MnTaO4 in P-1 (temperature: 300) was studied in Boltzmann equation in the hybrid HSE06 (remark: without scattering by spins), where its mean lattice thermal conductivity at 300 K by the Boltzmann equation in HSE06 equals 7.83 W/(m K), its lattice thermal conductivity in its worst direction at 300 K by the Boltzmann equation in HSE06 equals 4.56 W/(m K) and its ratio of the best direction's lattice thermal conductivity to the worst's at 300 K by the Boltzmann equation in HSE06 equals 2.31.

a Ca₃ZnO(1 1 0) slab in Cmcm, No. 63 was studied in r²SCAN, where its work function equals 2.81 eV.

Heusler ScNi₂Sn was studied in r2SCAN+rVV10, where its density equals 7.88 g/cm³, its energy above competing phases equals -2 meV/atom, its cohesive energy equals 4.93 eV/atom and its states at Fermi level equals 0.56 per eV per atom.

Within Boltzmann transport at a constant relaxation time (r2SCAN's bands fitted to HSE06's, with spin-orbit coupling), hexagonal Li2O2 in P63/mmc is found to have a peak power factor with electrons at 600 K for 10 fs of 20.8 μW/(cm K²), a peak power factor with electrons at 600 K for 10 fs along the best axis of 49.3 μW/(cm K²), a peak power factor with holes at 600 K for 10 fs of 52.8 μW/(cm K²), a peak power factor with holes at 600 K for 10 fs along the best axis of 54.0 μW/(cm K²), a conductivity mass with 10²¹ electrons per cm³ at 600 K of 1.02 mₑ and a Seebeck coefficient with 10²¹ electrons per cm³ at 600 K from the bands alone of -83 μV/K.